| crystal | symmetry | theory | plasma energy ħω_p [eV] | RMS Fermi velocity [×10⁵ m/s] | electrical resistivity times electron MFP [×10⁻¹⁶ Ω m²] | ωp,min [eV] | largest principal value of ωp [eV] | resistivity–mean free path product along the best axis [×10⁻¹⁶ Ω m²] |
|---|---|---|---|---|---|---|---|---|
| CaLa3In4 | P4/mmm | r2SCAN meta-GGA | 3.21 | 4.27 | 25.7 | 2.94 | 3.33 | 23.9 |